Task: estimate the r2SCAN+rVV10 result for AsF5 (P63/mmc).
Answer: D_calc 3.43 g cm⁻³, ΔE vs. competing phases -328 meV per atom and cohesive energy 3.45 eV atom⁻¹

Q: What does DFT-r2SCAN give for TbAgGa2 (Pnma)?
A: The D_calc is 8.82 g cm⁻³, the ΔE vs. competing phases is 16 meV per atom and the density of states at the Fermi energy is 0.09 per eV per atom.

Q: What does DFT-r2SCAN give for LiCu2PS4 (I-42m)?
A: The D_calc is 3.41 g cm⁻³, the ΔE vs. competing phases is -7 meV per atom and the cohesive energy is 3.69 eV atom⁻¹.

Q: What does DFT-r2SCAN give for Zr2GeTe (P63/mmc)?
A: The D_calc is 7.00 g cm⁻³, the ΔE vs. competing phases is -22 meV per atom, the cohesive energy is 5.39 eV atom⁻¹ and the density of states at the Fermi energy is 0.29 per eV per atom.

Q: What does r2SCAN+rVV10 give for PrMgRh (Pnma)?
A: The D_calc is 6.78 g cm⁻³, the ΔE vs. competing phases is -46 meV per atom and the density of states at the Fermi energy is 0.48 per eV per atom.

Task: estimate the DFT-r2SCAN result for Ti3NbAl2 (P-3m1).
Answer: D_calc 4.85 g cm⁻³, ΔE vs. competing phases 1 meV per atom, cohesive energy 4.97 eV atom⁻¹ and density of states at the Fermi energy 0.98 per eV per atom

Q: What does DFT-HSE06 give for Al8As7P (F-43m)?
A: The D_calc is 3.54 g cm⁻³ and the ΔE vs. competing phases is 4 meV per atom.

Task: estimate the DFT-r2SCAN result for CaTi2O4 (Cmcm).
Answer: D_calc 4.44 g cm⁻³, ΔE vs. competing phases 32 meV per atom, cohesive energy 6.49 eV atom⁻¹ and density of states at the Fermi energy 0.39 per eV per atom

Q: What does r2SCAN+rVV10 give for Cd2Ge2As3P (C2)?
A: The D_calc is 5.37 g cm⁻³, the ΔE vs. competing phases is 2 meV per atom and the cohesive energy is 3.08 eV atom⁻¹.

Q: What does r2SCAN+rVV10 give for Ge5Te6 (R-3m)?
A: The D_calc is 6.31 g cm⁻³, the ΔE vs. competing phases is 24 meV per atom, the cohesive energy is 3.25 eV atom⁻¹ and the density of states at the Fermi energy is 0.50 per eV per atom.

Q: What does DFT-r2SCAN give for LaPt8PbB2 (P6/mmm)?
A: The D_calc is 16.01 g cm⁻³, the ΔE vs. competing phases is 86 meV per atom, the cohesive energy is 5.90 eV atom⁻¹ and the density of states at the Fermi energy is 0.46 per eV per atom.

When V2AlC (P63/mmc) is measured, the density is 4.81 g/cm³ (polycrystal).
Task: estimate the DFT-r2SCAN result for V2AlC MAX phase.
Answer: D_calc 4.92 g cm⁻³, ΔE vs. competing phases -41 meV per atom and density of states at the Fermi energy 0.59 per eV per atom